Calculated properties

At the RPBE level, the (110) surface of Sc2RuGa [Fm-3m] (remark: on (110), C next to Sc, H to Ru and Sc) shows a RPBE activation energy for CH4 dissociation from the gas phase of 0.78 eV and a RPBE transition-state energy for CH4 dissociation of 0.78 eV.
According to RPBE, the (01-12) face of strontia [R-3m, rhombohedral] (remark: on (01−12), C next to Sr, H to O and Sr) has a RPBE activation energy for CH4 dissociation from the gas phase of 0.55 eV and a RPBE transition-state energy for CH4 dissociation of 0.55 eV.